DFT results

orthorhombic La4O4(PO4)Cl in Pmn21 by HSE06 => calculated E_g (direct) 6.12 eV, calculated SOC-corrected band gap 6.06 eV